Formula & Symmetry & Theory & E$_{form}$ [eV atom⁻¹] \\
\hline
GaHCl & I4/mmm & DFT-LDA & -0.5 \\